First-principles data

Calculations on the reaction cyclo[CH(SiH3)CHCHCHCH]* → cyclo[CH(SiH2)CHCHCHCH]* + H* on Si-terminated hexagonal MoSi2(10-11) with RPBE//rev-vdW-DF2 (remark: the saddle is mainly another motion than the bond's breaking) yield an activation barrier relative to the adsorbed reactant of 0.89 eV and a transition-state energy referenced to the vapour-phase reactant of 0.68 eV.